First-principles data

r²SCAN+rVV10 gives the (201) surface of Pb2Ti4O9F2 in C2/m a surface energy γ of 0.8 J m⁻².

DFT-PBEsol predicts that triclinic TiV<sub>5</sub> (101) in P-1, no. 2 has a surface energy γ of 2.8 J m⁻².

DFT-r2SCAN predicts that the (01-13) surface of Ti9O2N4 in P-3c1 has a surface energy γ of 2.3 J m⁻².

DFT-r2SCAN gives tetragonal Li<sub>2</sub>CaSiS<sub>4</sub> (110) in I-42m, no. 121 a surface energy γ of 0.5 J m⁻².

DFT-r2SCAN predicts that the (001) surface of Te2O5 in P21 has a surface energy γ of 0.5 J m⁻².

DFT-r2SCAN predicts that orthorhombic Li<sub>3</sub>Cu<sub>13</sub> (100) in Amm2, no. 38 has a surface energy γ of 1.3 J m⁻².

DFT-r2SCAN gives bcc iron (100) a surface energy γ of 2.4 J m⁻². In the lab, Fe (δ, Im-3m) shows a mean surface energy of 1.91 J/m² (at melting point, in argon, zero creep).

DFT-r2SCAN predicts that monoclinic Pt<sub>2</sub>V<sub>8</sub>O<sub>15</sub> (111) in C2/c, no. 15 (remark: perhaps lowered by a distortion) has a surface energy γ of 1.0 J m⁻².